crystal  case  theory  mean Be charge state from Bader partitioning, positive for electron loss [e]  mean Hf charge state from Bader partitioning, positive for electron loss [e]  mean Zr charge state from Bader partitioning, positive for electron loss [e]  mean O charge state from Bader partitioning, positive for electron loss [e]
Be-doped polar orthorhombic Hf0.5Zr0.5O2 (Pca2₁) with Be on 3.12% of cation sites and charge-compensating vacancies on 1.56% of O sites  epitaxially strained to the (111) plane of the polar phase at -2% biaxial strain, in its own lowest-energy orientation, single Zr16Hf15BeO63 SQS  r2SCAN+rVV10  1.77  2.72  2.68  -1.36